With GAM, we obtain for Sr2AuSb (Fm-3m) a calculated lowest direct band-gap energy E_dir of 0.159 eV.
Calculations on Ga2Ge2O7 (Fd-3m) with r²SCAN yield a V/N of 9.6 Å³ per atom.